At the r2SCAN+rVV10 level, the band of the antisymmetric N-C stretch of CH3 bonded to N (mixed with the rock of CH3 bonded to N; the higher in wavenumber of 2 such; 2 modes per cell) at the reacting site after the step Hf(NMe2)4 → Hf(NMe2)3* + NMe2* on bare GaN(10-10) (1.0 nm² cell) (remark: the product may have lower forms) shows a harmonic wavenumber of the band's lowest mode of 1138 cm-1 and a harmonic wavenumber of the band's highest mode of 1149 cm-1.

At the ωB97M-V/SMD//B3LYP-D4 level, the aqueous cleavage of the Si-Br bond of Si(SiH3)3-Br (a cluster model of silicon after a halogen's etch) by HF2⁻ (3 further explicit waters, etchant at 1 mol/L, associative path) (remark: this method missed its lab check; no saddle was found, so a constrained structure stands in for it) shows a Gibbs energy of the first transition state relative to the separated reactants (Si-F forms, 25 °C) of 16.5 kJ/mol and a Gibbs energy of the second transition state relative to the separated reactants (Si-Br breaks, 25 °C) of -23.5 kJ/mol.